crystal & space group & system & theory & remark & E_form [eV] \\
\hline
Ge6SSe4Te & P1 & neutral Te interstitial, 24-atom cell, from the pure elements & WC & doubtful: it includes the strain energy of another functional's geometry & 2.6 \\
In7N2PAs4 & Imm2 & neutral antisite P on the In sublattice (site 5 of 7), 28-atom cell, from the pure elements & PET-OMat-S (machine-learned potential) & - & 0.4 \\
SrPbTeO6 & P312 & neutral Te interstitial, 27-atom cell, from the pure elements & MACE-MPA-0 (machine-learned potential) & - & 1.4 \\
strontium digermanide (SrGe2) & R-3m & neutral Ge monovacancy (site 1 of 2), 24-atom cell, Ge-rich & r²SCAN & doubtful & 2.1 \\